## Ti5Te (space group P-62m)
r²SCAN results
states at the Fermi level: 1.03 per eV per atom

## FeCoRhGa (space group F-43m)
r²SCAN results
site moments (Fe): 3.20 μB
site moments (Co): 1.62 μB
site moments (Rh): 0.49 μB
site moments (Ga): -0.05 μB

## Mg2Rh4Pt2B (space group I4/mmm)
r²SCAN results
states at the Fermi level per eV per atom of its element (Rh 4d): 0.95
states at the Fermi level per eV per atom of its element (Pt 5d): 0.55
states at the Fermi level per eV per atom of its element (B 2p): 0.28

## RbTlCoBr4 (space group P21/m)
HSE results
sizes of the largest moments within atomic spheres (Co): 2.59 μB

## Rb2Zr(PO4)2 (space group P-3)
HSE results
calculated band gap: 6.38 eV

## Ba6Pt2CuBr3 (space group C2/m)
r2SCAN+rVV10 results
volume: 35.8 Å³ per atom

## BaLaAgS3 (space group Pnma)
r2SCAN+rVV10 results
calculated band gap: 1.84 eV

## CsKSnI4 (space group I4mm)
r2SCAN+rVV10 results
mean Bader charge (Cs): 0.85 e
mean Bader charge (K): 0.88 e
mean Bader charge (Sn): 0.95 e
mean Bader charge (I): -0.67 e

## ScMgNiCu (space group F-43m)
r²SCAN results
volume: 15.3 Å³ per atom

## TiNiIrGa (space group I-4m2)
r²SCAN results
nearest neighbours (Ni–Ga): 2.63 Å
nearest neighbours (Ti–Ir): 2.63 Å
nearest neighbours (Ti–Ni): 2.63 Å

## Na6Po2O (space group P-3m1)
r2SCAN shifted to the HSE06 gap results
calculated onset above band gap: 0.25 eV
onset of direct absorption at 10 per μm: 2.76 eV
direct absorption at 589 nm: 5.4 per μm
efficiency of an ideal solar cell 0.5 μm thick by direct absorption: 24.1 %

## ScMgRuCu (space group F-43m)
r²SCAN results
electrons per atom (filled shells, Sc 3d): 1.9
band centre from the Fermi level (filled shells, Sc 3d): -2.11 eV
electrons per atom (filled shells, Ru 4d): 7.9
band centre from the Fermi level (filled shells, Ru 4d): -1.70 eV
electrons per atom (filled shells, Cu 3d): 9.7
band centre from the Fermi level (filled shells, Cu 3d): -3.37 eV

## Fe3Sb(PO4)4 (space group Pm)
r2SCAN+U results
mean Bader charge (Fe): 1.88 e
mean Bader charge (Sb): 2.55 e
mean Bader charge (P): 3.87 e
mean Bader charge (O): -1.48 e

## C18H24N2O4 (space group P-1)
r2SCAN+rVV10 results
electrons per atom (filled shells, C 2p): 2.8
band centre from the valence band top (filled shells, C 2p): -4.16 eV
electrons per atom (filled shells, H 1s): 0.7
band centre from the valence band top (filled shells, H 1s): -4.69 eV
electrons per atom (filled shells, O 2p): 4.7
band centre from the valence band top (filled shells, O 2p): -3.05 eV

## Rb2PdMoS4 (space group Fddd)
HSE results
calculated band gap: 1.31 eV

## Mg3Zn4Ga4 (space group Immm)
r²SCAN results
mean Bader charge (Mg): 1.58 e
mean Bader charge (Zn): -0.35 e
mean Bader charge (Ga): -0.84 e